Computed values

Formula & Space group & Case & Theory & Remark & Result \\
\hline
Cu at the Mo/TiN coincidence phase boundary, (110) plane of Mo against the Ti-terminated (111) plane of TiN & - & Γ = 1/0.98 atoms/nm², 14:13 interface supercell, twisted by 0.8°, TiN lattice strained 0.2% and -2.7% & r2SCAN meta-GGA & this method missed its lab check; an idealized interface, with no sites tried inside the TiN & solute-induced change in the work of separation per solute atom in the Rice-Wang model, solute on the TiN side after fracture (negative = embrittling) -0.44 eV; areal change in work of separation caused by the solute (negative if embrittling), solute on the TiN fracture surface -0.07 J/m^2 \\
dried amorphous SiO$_2$ surface with strained, exposed Si and a free OH density of 1.4 nm⁻² & - & O atom (bonded to C, and to Si of the surface) of intact adsorbed MeCHO, surface coverage 0.69 nm⁻² & HSE06 ΔSCF on r2SCAN+rVV10 geometries & its lab check passed, but had no case like this; one small patch, and a learned potential made the glass; the surface is metastable, as it has a lower form; at best metastable, as a reacted form is lower; less sure, as electrons probably drifted into a level that the hole pulls down & O 1s core-electron binding energy (CEBE) from the adsorbate-free substrate's vacuum level on a scale anchored to one measured line 540.74 eV; O 1s BE shift from the substrate signal 2.58 eV \\
(2×1)-reconstructed Si$_{0.5}$Ge$_{0.5}$(100) surface with one H bonded to each dimer atom and 0.8 HCl per nm² added afterward & - & recoil ejection of GeH2 from the surface, kick along the outward normal to the group GeH2 as a whole, which has 1 Ge-Si and 1 Ge-Ge bonds to the surface and whose Ge lies 1.76 Å below the highest atom, 1.22 nm² cell at 0 K & r2SCAN meta-GGA & Bader's method divides the host's own bonds unreliably & pre-recoil Bader charge Q$_B$ of the Ge that receives the kick 0.47 e; average QTAIM charge of the Ge atoms directly bonded to it before the impulse -0.12 e; average QTAIM charge of the Si atoms directly bonded to it before the impulse 0.19 e \\
zinc-blende AlP & F-43m & interstitial N & r2SCAN meta-GGA & the spin is unsure; a lower state may be missing & number of singly occupied orbitals in the +2 charge state 1; number of singly occupied orbitals in the 0 charge state 1; number of singly occupied orbitals in the -1 charge state 0.0; local magnetic moment on the N atom in charge state +2, within its PAW sphere 0.27 Bohr magnetons; local magnetic moment on the N atom in charge state 0, within its PAW sphere 0.10 Bohr magnetons \\
a free-standing (111) film of 5 cation layers cut from polar orthorhombic (Pca21) Hf0.5Zr0.5O2 & - & polar axis c, Hf and Zr in alternate planes, with 1 H2O taken up on each face per 45 Å² cell & one-shot HSE06 on r2SCAN+rVV10 orbitals and geometries & not checked against measurements; sensitive to the arrangement of H & IE shift vs. bare film (from bulk E$_v$, avg. of both faces) -0.03 eV \\
isolated neutral Cl–Cd atom pair & - & lowest electronic state found, relative to the separated-atom limit & scalar-relativistic PBE0 & not checked against measurements & interatomic potential at 0.7 Å 520.3 eV; interatomic potential at 0.8 Å 309.3 eV; interatomic potential at 0.9 Å 188.9 eV; interatomic potential at 1 Å 119.6 eV; interatomic potential at 1.1 Å 77.94 eV; interatomic potential at 1.2 Å 51.46 eV \\
the reaction CH2CHC(O)CHCCHC* → CHCHC(O)CHCCHC* + H* on Ni(111) & - & - & r2SCAN+rVV10//rev-vdW-DF2 & not checked against measurements & reaction energy relative to isolated adsorbed species, without coadsorbate interactions 0.09 eV \\
the reaction CH3O* → HCHO* + H* on Ru(10-11) & - & - & harmonic transition-state theory on rev-vdW-DF2 & this method missed its lab check on barriers & log10(k$_f$/s⁻¹) at 200 °C 6.2; log10(k$_f$/s⁻¹) at 300 °C 7.3; log10(k$_f$/s⁻¹) at 400 °C 8.1; log10 of the site-normalized backward rate constant in s⁻¹ at unit coverages, 300 °C 3.5 \\
non-crystalline Al$_2$O$_3$ with 7.2 surface OH groups per square nanometer & - & reaction Mo(cht)(CO)3 → Mo(cht)(CO)2* + CO (Mo(cht)(CO)3 = tricarbonyl(cycloheptatriene)molybdenum) at a full inhibitor layer of acetic acid (bound by AcOH + OH* → C2H3O2* + H2O; 5.4 per nm²), less one molecule per cell,, lateral cell area: 1.11 nm² & rev-vdW-DF2//r2SCAN+rVV10 & not checked against measurements; a spectator ligand has slipped on or left its metal; one patch of a glass that a learned potential made; the reference layer relaxed to a lower form; the slab has a lower form & transition-state energy referenced to the reactants at infinite separation 2.14 eV; ΔE‡ (from the adsorbed state) 2.87 eV; E$_{TS}$(inhibited) − E$_{TS}$(uninhibited), each at its best site 1.71 eV; energy of the adsorbed products relative to the separated reactants 2.11 eV; reaction energy including product desorption, relative to the separated reactants 1.95 eV \\
freestanding HfO$_2$ membrane with (001) faces and 6 cation layers, derived from the polar oIII polymorph (Pca2_1) & - & polar axis [001], (1×2) slab, 2 OH⁻/H⁺ adsorbed on the positive/negative faces and 1 Hf-site Si per 52 Å² cell, dopants in the first cation layer of the positively polarized face & one-shot HSE06 on r2SCAN+rVV10 orbitals and geometries & the same calculation in r2SCAN+rVV10 missed its lab check & segregation energy relative to the film center (negative = favorable) -1.247 eV per Si \\
freestanding ZrO$_2$ membrane with (100) faces and 6 cation layers, derived from the polar oIII polymorph (Pca2_1) & - & polarization along c, chlorine substituted for oxygen 2:1 on both surfaces, 1 O replaced per surface per 26 Å² cell & r2SCAN+rVV10 & not checked against measurements & average bond length of 4-fold coordinated surface O 2.20 angstrom; mean net Bader charge of surface O coordinated to 4 metal atoms -1.35 e \\
clean (110) surface of RuAl & - & C atom (bonded to 3 H and Si; one of 6 alike) of intact adsorbed SiMe3(NHSiMe3), surface coverage 1.00 nm⁻² & r2SCAN ΔSCF on r2SCAN+rVV10 geometries & not checked against measurements; at best metastable, as a reacted form is lower; the hole is probably overscreened in this small cell; a charge-transfer final state, so the main line may lie higher & core-level C 1s binding-energy shift (relative to C bonded to 3 H and Si in gaseous SiMe3(NHSiMe3), after adding the adsorbate-free surface's work function) 0.11 eV; final-state (screening) part of the C 1s shift (relative to C bonded to 3 H and Si in gaseous SiMe3(NHSiMe3), after adding the adsorbate-free surface's work function) -0.94 eV \\
amorphous In-Ga-Zn oxide (In:Ga:Zn = 1:1:2) & - & In atom (bonded to 6 O at 2.06 to 2.29 Å), defect-free, quenched sample 4 & LAK on r2SCAN geometries & such values missed their lab check, which had only other elements; a learned potential made the glass & ¹¹⁵In quadrupolar coupling constant C_Q 164 MHz \\
amorphous InGaZnO4 of low density (5.53 g/cm³) & - & O atom (bonded to 1 In, 1 Ga and 1 Zn; 2.99 Å from the defect) at interstitial H (charge -1; as a hydroxyl; nearest metals Ga at 2.4 Å, In at 2.6 Å, In at 2.8 Å, Ga at 2.8 Å and In at 2.8 Å) & r2SCAN meta-GGA & not checked against measurements; a learned potential made the glass; the structure isn't a minimum in HSE06; metals trap two of the electrons, and in HSE06 such forms are almost never as stable as charge +1; includes a lasting rearrangement of the glass; without the cell's charged background, about 0.2 eV higher per unit of positive charge; with the core hole its sign may differ & initial-state contribution to the O 1s binding energy shift from the average over O atoms in the defect-free film 0.26 eV; initial-state O 1s core-level binding energy shift relative to the same atom in the defect-free structure 0.22 eV \\
the gas-phase dissociative electron attachment e⁻ + CoOI → CoO + I⁻ & - & - & r2SCAN-D4//ωB97X-D3(BJ) & not checked against measurements & thermochemical threshold E$_{th}$(0 K) 0.02 eV \\
calcium-doped ZrO$_2$ in the polar Pca2_1 phase, Ca on 3.12% of cation sites with compensating V_O on 1.56% of O sites & - & (111) epitaxial film, +1% biaxial strain, alloy modeled by one Zr$_{31}$CaO$_{63}$ SQS & DFT (PBEsol) & not checked against measurements & direction-averaged clamped-strain static permittivity 27.5; ε$_⊥$ (static, normal to the film plane, fixed strain) 27.4; one third of the trace of the optical dielectric tensor 5.43; ε$_a$ at fixed strain (static, long axis) 23.2; ε$_b$ at fixed strain (static) 29.6; static dielectric tensor component ε$_{33}$ at fixed strain, with 3 along the polar axis c 29.8 \\
gas-phase dissociative ionization e⁻ + GeMe2(NH2) → GeMe2 + NH2⁺ + 2 e⁻ & - & - & B2GP-PLYP-D3(BJ)//ωB97X-D3(BJ) & not checked against measurements; a structure keeps a stray imaginary mode & thermochemical threshold E$_{th}$(0 K) 13.63 eV \\
a-In$_2$O$_3$ & - & O atom (neighbours In at 2.07 Å (which has 5 O), In at 2.10 Å (5 O), In at 2.15 Å (7 O), In at 2.31 Å (5 O); 2.66 Å from the defect) at interstitial H (charge -1; as H on metal; nearest metals In at 1.9 Å, In at 2.0 Å, In at 2.8 Å, In at 2.8 Å and In at 3.1 Å) & r2SCAN meta-GGA & such values missed their lab check; a learned potential made the glass; usually not the lowest form at this charge; includes a lasting rearrangement of the glass & NQCC C_Q for ¹⁷O -2.39 MHz; quadrupole asymmetry parameter η 0.86 \\
gaseous 1-methylcyclopentadiene (MeCpH) & - & C atom (bonded to 2 H and 2 C), isolated molecule & r2SCAN ΔSCF on r2SCAN+rVV10 geometries & - & E$_B$(C 1s) (E$_{vac}$ = 0, calibrated to one experimental line) 290.72 eV; C 1s BE shift from C with 4 bonded H neighbors in CH$_4$ vapor -0.12 eV; C 1s BE shift, initial-state part (reference: C bonded to 4 H in gas-phase CH$_4$) 0.69 eV; final-state effect on the C 1s core-electron binding energy shift from C bonded to 4 H in gaseous CH$_4$ -0.81 eV \\
amorphous oxide with a metal composition of In:Ga:Zn = 5:1:3 & - & In atom (bonded to 5 O; to 6 O without the defect; 3.45 Å from the defect) at interstitial H (charge +1; as a hydroxyl; nearest metals Zn at 2.3 Å, Zn at 2.6 Å, In at 2.6 Å, In at 2.6 Å and Ga at 2.8 Å) & r2SCAN meta-GGA & such values missed their lab check, which had only other elements; a learned potential made the glass & ¹¹⁵In quadrupolar coupling constant C_Q 139 MHz; quadrupole asymmetry parameter η 0.25 \\
removal of NH$_2$ from gaseous BH(NH$_2$)$_2$ to leave BH(NH$_2$) & - & - & B2GP-PLYP-D3(BJ)//ωB97X-D3(BJ) & not checked against measurements & BDE at 0 K 5.46 eV \\
transition state of the gas-phase silylation SiH2Cl2 + SiH2Cl2 → SiH2ClSiHCl2 + HCl & - & singlet PES & ωB97X-D3(BJ) & - & imaginary frequency magnitude 1016 cm^-1; d(Si–H) of the additional bond between the reactants 1.69 angstrom; bond order (Mayer) of the additional Si···H bonding interaction between the reactants 0.28; sum of Hirshfeld atomic charges Σq over the fragment from reactant 1 -0.14 e \\
ferroelectric t-PbZr$_{0.5}$Ti$_{0.5}$O$_3$(001) (P4mm) between (001)-oriented platinum plates with no voltage across them & - & 17 cation planes thick, ending in PbO, ordered alloy, fcc Pt strained to fit the film, abrupt single-domain model & LDA on r2SCAN+rVV10 geometries & not checked against measurements & E$_⊥$ in the film (normal to the film plane, negative if opposing P) -1.4 MV/cm \\
amorphous In-Ga-Zn oxide (In:Ga:Zn = 3:1:2) & - & Zn atom (bonded to 5 O; 3.59 Å from the defect) at an O vacancy (charge 0; the missing O was bonded to 2 In and 1 Ga; nearest metals In at 1.7 Å, In at 2.3 Å, Ga at 2.4 Å, Ga at 3.1 Å and Zn at 3.5 Å) & HSE06 on r2SCAN geometries & such values missed their lab check; a learned potential made the glass; it may ionize in a larger cell; the sign means little, as η is near 1 & ⁶⁷Zn NMR quadrupolar coupling parameter C_Q 24.4 MHz \\